According to DFT (PBE), NiPdSi2 (Pmn21) has a N(E) within ~0.2 eV of EF of 0.308 states/eV per atom.